Computed values

| formula | method | remark | result |
|---|---|---|---|
| amorphous Ge27Se27Te24As22 | r2SCAN+rVV10 | a learned potential made the glass | density 4.818 g/cm³; Young's modulus 21.4 GPa; mean coordination 2.76; mean bond length 2.507 Å; formation energy -0.0275 eV/atom |
| amorphous MgO–SiO2–Al2O3–Ta2O5 (57.5 mol% MgO, 27.6 mol% SiO2, 7.5 mol% Al2O3, 7.5 mol% Ta2O5) | a learned potential | - | density 3.769 g/cm³; number density 81.14 atoms/nm³; mean coordination of the cations 4.72 |
| amorphous Ge43Se40Te17 | r2SCAN+rVV10 | a learned potential made the glass | density 4.820 g/cm³; Young's modulus 23.6 GPa; mean coordination 2.86; mean bond length 2.514 Å; formation energy -0.0972 eV/atom |
| amorphous Ge38Te35Se27 | r2SCAN+rVV10 | a learned potential made the glass | density 4.984 g/cm³; Young's modulus 22.1 GPa; mean coordination 2.74; mean bond length 2.545 Å; formation energy -0.0484 eV/atom |
| amorphous Se64Ga19Ge17 | r2SCAN+rVV10 | a learned potential made the glass | density 4.461 g/cm³; Young's modulus 23.8 GPa; mean coordination 2.89; mean bond length 2.406 Å; formation energy -0.370 eV/atom |
| amorphous Si31Al5Te64 oxide | r2SCAN+rVV10 | a learned potential made the glass | density 4.610 g/cm³; Young's modulus 51.5 GPa; mean coordination of the cations 4.04; mean bond length 1.846 Å; formation energy -1.75 eV/atom |
| amorphous In2O3–SnO2–GeO2 (38.9 mol% In2O3, 52.8 mol% SnO2, 8.3 mol% GeO2) | r2SCAN+rVV10 | a learned potential made the glass | density 6.631 g/cm³; Young's modulus 115 GPa; mean coordination of the cations 5.74; mean bond length 2.109 Å; formation energy -1.77 eV/atom |
| amorphous Se54As41Ag5 | r2SCAN+rVV10 | a learned potential made the glass | density 4.765 g/cm³; Young's modulus 20.5 GPa; mean coordination 2.66; mean bond length 2.479 Å; formation energy -0.0201 eV/atom |
| amorphous As43Se26Ge22Te9 | r2SCAN+rVV10 | a learned potential made the glass | density 4.790 g/cm³; Young's modulus 24.8 GPa; mean coordination 2.87; mean bond length 2.478 Å; formation energy -0.00488 eV/atom |
| amorphous Zr41Si28Hf23Y8 oxide | r2SCAN+rVV10 | a learned potential made the glass | density 5.426 g/cm³; Young's modulus 113 GPa; mean coordination of the cations 5.68; mean bond length 2.045 Å; formation energy -3.47 eV/atom |
| amorphous Si₀.₈₄Al₀.₁₆O₀.₅₉₁N₀.₈₈₆ | r2SCAN+rVV10 | a learned potential made the glass | density 2.905 g/cm³; Young's modulus 186 GPa; mean coordination of the cations 4.05; mean bond length 1.729 Å; formation energy -1.77 eV/atom |
| amorphous Fe42Co37B21 | r²SCAN | a learned potential made the glass | density 7.776 g/cm³; mean coordination 12.2; mean bond length 2.438 Å; formation energy -0.00225 eV/atom |